Calculated properties

According to HSE06, C-site B near the boundary between SiO2 and polar-face 4H-SiC (Si-coordinated site (CN = 4) in 4H-SiC, d = 1.3 Å from interface 1, (0001) Si face in contact with SiO2) (remark: one site in one model; this method missed its lab check) has a trap energy E_T − E_V for the 0/-1 transition, with E_V of 4H-SiC of 0.67 eV, a (0/-1) level below E_C of 4H-SiC of 2.47 eV, a (0/-1) charge transition level above the a-SiO2 VBM of 2.83 eV and a (0/-1) charge transition level below the CBM of amorphous SiO2 of 4.64 eV.